Calculated properties

Task: estimate the GGA-PBEsol result for randomly placed Si atoms on Ru sites in RuSi [Pm-3m] (6.1 per 100 lattice sites, or 12% of the Ru sites) (remark: many defects may have changed form on relaxing; not fully relaxed).
Answer: shortest distance from Ru to the nearest Ru 2.82 Å, shortest distance from Ru to the nearest Si 2.31 Å and shortest distance from Si to the nearest Si 2.25 Å